DFT results

Q: What does r²SCAN give for Cs3ZnAsO in P63mc?
A: The magnetic moment is 0.00 μ_B/atom.